trigonal SiC in P3m1, No. 156 by PBE+D3(BJ) (remark: doubtful: it includes the strain energy of another functional's geometry) → ΔE (vs. P63mc phase) 1.00 meV atom⁻¹
rock-salt ZnS in Fm-3m, No. 225 by r2SCAN (remark: doubtful: it includes the strain energy of another functional's geometry) → ΔE (vs. P63mc phase) 315.3 meV atom⁻¹